Calculated properties

NaNbSeS (P-6m2), (11-20) surface, 5.1 Å film | DFT-LDA | specific surface energy 1.27 J m-2
Ta2NbP3 (Amm2), (010) surface, 9.9 Å film | DFT (PBEsol) | theoretical band gap 0.00 eV
rhombohedral PtAgCu$_{3}$(11$\bar{2}$0) (R3m, rhombohedral), 4.1 Å film | DFT (PBE) | density of states N(E) averaged over approximately E$_{F}$ ± 0.2 eV 0.651 states/eV per atom
rock-salt CdS (Fm-3m) | r2SCAN meta-GGA | theoretical band gap 0.73 eV [experiment: CdS (wurtzite, zincblende): band gap = 2.42 eV (300 K, direct)]